DFT results

compound	method	remark	forward barrier from the local minimum just before the transition state [eV]	reverse barrier from the local minimum just after the transition state [eV]
the reaction CH2C(CH)CH2* → CH2C(C)CH2* + H* on Ru(10-15)	non-spin-polarized r2SCAN+rVV10//rev-vdW-DF2 in VASP	the same calculation in rev-vdW-DF2 missed its lab check; these minima needn't be the lowest	0.022	0.798
reaction SiH2CH3* → SiHCH3* + H* on C54-TiSi2(111)	non-spin-polarized r2SCAN+rVV10//rev-vdW-DF2 in VASP	the same calculation in rev-vdW-DF2 missed its lab check; these minima needn't be the lowest	0.319	-0.003
reaction SiHBr* → SiH* + Br* on tetragonal MoSi2(112)	non-spin-polarized r2SCAN+rVV10//rev-vdW-DF2	the same calculation in rev-vdW-DF2 missed its lab check; these minima needn't be the lowest	0.085	0.637